isolated TiO₂(001) slab of 6 cation layers cleaved from bulk anatase (I41/amd), 2×2 surface unit cell, area 57 Å², H₂O adsorbed on both sides, 1 on each
functional: LDA on r2SCAN+rVV10 geometries
remark: not checked against measurements; these methods wrongly put other TiO2 phases below rutile
energy with respect to bulk rutile (P42/mnm) and gas-phase H₂O at 0 K: 214.5 meV per cation
excess energy of the underlying bulk polymorph over bulk rutile (P42/mnm): -35.8 meV per cation